B3LYP-D4/C-PCM predicts that the aqueous cleavage of the Hf-N bond of HfF3-NHHf(OH)3 (a cluster model of the oxidised surface of a nitride of Hf) by H2O2 (keeping its O-O bond) (3 further explicit waters, etchant at 1 mol/L, a path on which the metal first binds the new group) (remark: this method missed its lab check; the metal has fewer neighbors than in many solids, so may react far more easily than its film; the metal may hold too few waters; ωB97M-V's barriers on metals are below measured ones; forms with a further bridge, which can be much lower, were left out) has a Gibbs free energy rise ΔG (25 °C, between the two barrier-defining points of ωB97M-V) of 57.7 kJ mol⁻¹. rev-vdW-DF2 gives atomic H adsorbed on Al/Co-terminated CoAl(110) precovered with 6.6 CO per nm² (0.91 nm² cell) (remark: this method missed its lab check on clean surfaces) a formation energy with H₂(g) as the reference state of -0.36 eV and a ΔE_ads relative to the clean surface (positive = weaker adsorption) of 0.38 eV. LC-ωPBE-D3(BJ)/SMD//B3LYP-D4 predicts that the aqueous cleavage of the Ge-H bond of Ge(GeH3)3-H (a cluster model of germanium) by HF with H3O⁺ (3 further explicit waters, etchant at 1 mol/L, its parts already together, direct path with no adduct) (remark: this method missed its lab check) has a ΔG(separated reactants → reactant complex) at 25 °C of 22.4 kJ mol⁻¹, an activation free energy ΔG‡ for Ge–H scission with Ge–F bond formation and 3 H transfers at 25 °C (referenced to infinitely separated reactants) of 136.2 kJ mol⁻¹ and a relative Gibbs energy of the post-reaction complex (25 °C, separated reactants as zero) of 18.1 kJ mol⁻¹. r²SCAN+rVV10 predicts that the reaction O-ZnCl* + H2O → O-Zn(OH)* + HCl (co-reactant's ligand exchange; following O-H* + ZnCl2 → O-ZnCl* + HCl; the grafted Zn is bonded to one O and two OH of the surface) on hydroxylated β-Ga2O3(010), with 5.8 terminal OH and 5.8 bridging OH per nm² (1.37 nm² cell) (remark: the reference surface relaxed to a lower form) has a zero-point energy correction to the activation energy from the adsorbed state of -0.13 eV, a ΔE_ZPE of the TS with respect to the separated reactants of -0.01 eV, a ΔE_ZPE of adsorption, prior to reaction of 0.12 eV and a change in zero-point energy from the separated reactants to the separated products of -0.04 eV. HSE06 predicts that the point defect Ta_Al in aluminum nitride (AlN) (charge -1, spin 3/2, about Cs symmetry, nucleus: Al with 4 N at 1.85 to 1.92 Å, 2.93 Å from the atom with the most spin, mean of 2 alike) (remark: sensitive to the k-mesh; the isotropic part lacks core polarization) has a ²⁷Al isotropic hyperfine coupling constant of 7.39 MHz and a ²⁷Al dipolar hyperfine coupling b (A_∥ = a_iso + 2b) of -0.35 MHz. r2SCAN predicts that a Ga atom (bonded to 4 O; to 5 O without the defect; 2.45 Å from the defect) at an O vacancy holding one H (charge +1; as H on metal; the missing O was bonded to 1 In, 1 Ga and 1 Zn; nearest metals In at 1.7 Å, Zn at 2.1 Å, Ga at 2.4 Å, In at 3.2 Å and In at 3.4 Å) in amorphous multicomponent oxide with In, Ga and Zn cations in a mole ratio of 2:3:1 (remark: such values missed their lab check; a learned potential made the glass; includes a lasting rearrangement of the glass) has a C_Q(⁷¹Ga) of 13.6 MHz and an electric-field-gradient (EFG) asymmetry η of 0.53. r²SCAN ΔSCF on r²SCAN+rVV10 geometries predicts that an N atom (bonded to 4 Al of the surface) of reacted NF3 (split into N (on Al) and 3 × F (on Al)) on clean Al(111) surface (coverage 0.91 per nm²) (remark: not checked against measurements; other products may be lower) has a N 1s BE shift from N with 3 bonded F neighbors in NF₃ vapor (WF of the adsorbate-free surface added) of -13.67 eV, an initial-state N 1s binding energy shift (vs. N bound to 3 F in gaseous NF₃, work function of the adsorbate-free surface added) of -8.66 eV and a final-state (FS) term of the N 1s CLS (ref. N bound to 3 F in NF₃ gas, adsorbate-free surface WF added) of -5.01 eV. rev-vdW-DF2//r²SCAN+rVV10 predicts that the removal of one surface atom as GeF4(g) on HF-covered rutile GeO₂(110) (8.4 HF/nm², initially bare) (1.07 nm² cell) (remark: not checked against measurements; an upper bound; sensitive to the slab's thickness) has an E_rem, lowest value among the sites found, any ligands sourced from the surface of 2.59 eV. PBEsol predicts that polar orthorhombic (Pca21) Hf0.5Zr0.5O2 with Sc on 6.25% of the cation sites and Cl on 3.12% of the anion sites (stress-free, one quasi-random Hf15Zr15Sc2O62Cl2 cell, uniform polarization reversal through the tetragonal structure) (remark: the same calculation in r2SCAN+rVV10 missed its lab check; the tetragonal structure is distorted; real films switch at far lower fields) has an intrinsic coercive field from max. dE/dP along the path, forward switching of 18.3 MV/cm and an intrinsic coercive field from max. dE/dP along the path, backward switching of 15.0 MV/cm. DD-PBE0 on HSE06 geometries gives W on In's site next to a vacancy of Zn in InGaZnO4 in P2/m (Ga and Zn ordered in rows, charge 0, spin 1/2, on the In site with 6 O at a mean 2.19 Å, about C1 symmetry, nucleus: In with 6 O at 2.14 to 2.24 Å, 3.34 Å from the atom with the most spin) (remark: sensitive to the k-mesh) a ¹¹⁵In nuclear quadrupole coupling constant of 197 MHz and a Voronoi atomic spin population ρ of 0.011 electrons. r²SCAN+rVV10//rev-vdW-DF2 gives the reaction Ni(dmap)2* → Ni(dmap)* + dmap* on Ni/Si-terminated NiSi(111) precovered with 3.9 I per nm² (1.54 nm² cell, dmap: 1-dimethylamino-2-propoxide) (remark: the same calculation in rev-vdW-DF2 missed its lab check on clean surfaces' barriers; any barrier to entering the layer is left out) an apparent activation energy relative to the gas-phase reactant of -3.59 eV. LAK on r²SCAN geometries predicts that an O atom (bonded to 2 In and 2 Zn; 3.16 Å from the defect) at interstitial H (charge -1; as H on metal; nearest metals Zn at 1.6 Å, In at 2.3 Å, In at 2.6 Å, Zn at 3.7 Å and Ga at 3.7 Å) in amorphous In-Ga-Zn oxide (In:Ga:Zn = 3:1:1) (remark: such values missed their lab check; a learned potential made the glass; usually not the lowest form at this charge; includes a lasting rearrangement of the glass) has a ¹⁷O NMR quadrupolar coupling parameter C_Q of 2.34 MHz. r²SCAN+rVV10 gives a short-circuited metal-ferroelectric-metal capacitor with (001)-oriented Pca21 Hf₀.₅Zr₀.₅O₂ and CoAl(110) electrodes (8 cation planes thick, ordered alloy, CsCl-type CoAl strained to fit the film, abrupt single-domain model, polarization counted from cubic fluorite, polarized from bottom to top, with one O vacancy in the outermost layer at the top interface, one per 79 Å², neutral cell, planes counted from the interface that the polarization points away from) (remark: not checked against measurements; the electrode is strained by up to 6.9%; the defect may be spread over several sites) a mean Bader charge per cation in cation plane 1 of 2.54 e, a mean Bader charge per cation in cation plane 2 of 2.67 e, a mean Bader charge per cation in cation plane 3 of 2.67 e, a mean Bader charge per cation in cation plane 4 of 2.67 e, a mean Bader charge per cation in cation plane 5 of 2.67 e and a mean Bader charge per cation in cation plane 6 of 2.67 e. r²SCAN+rVV10 gives the band of the rock of SiH3 bonded to N (mixed with the bend of NH bonded to two Si; one mode per cell) at the reacting site after the step N-H* + SiH3(NiPr2) → N-SiH3* + HNiPr2 on β-Si₃N₄(0001) (NH₂: 6.0 nm⁻², NH: 6.0 nm⁻²) (1.5 nm² cell) (remark: the product may have lower forms) a contribution of the assigned motion to the band of 79 %. r2SCAN predicts that an SnS-type monolayer of SnSiSe2 (Si and Se above, Sn and Se below) (uniform polarization reversal at fixed lattice) (remark: not checked against measurements; the gap closes away from the polar form, so it's sensitive to the k-mesh) has an E_barrier (polarization switching) of 725.51 meV per 4-atom cell. DD-PBE0 on HSE06 geometries predicts that the point defect Os_Zn in zinc(II) oxide (ZnO) (charge +1, spin 3/2, about Cs symmetry, nucleus: O with 3 Zn at 2.00 to 2.03 Å and 1 Os at 2.09 Å, 2.09 Å from the atom with the most spin) (remark: the ground state is unsure) has a ¹⁷O A_iso of 0.10 MHz, an anisotropic part b of the ¹⁷O hyperfine interaction (A∥ = a_iso + 2b) of -2.50 MHz, a ¹⁷O NQCC of -2.96 MHz and a Voronoi atomic spin population ρ of 0.049 electrons.